cubic boron nitride, antisite B on the N sublattice (B_N), charge +1, spin 1/2, about Cs symmetry, nucleus: B with 4 N at 1.55 to 1.57 Å, 4.0 Å from the atom with the most spin, mean of 2 alike by r2SCAN on HSE06 geometries (remark: the ground state is unsure; in a test radical the isotropic part was over 25% off the all-electron value) -> isotropic hyperfine parameter a for ¹¹B 7.12 MHz, b(¹¹B) (A∥ = a + 2b) 1.85 MHz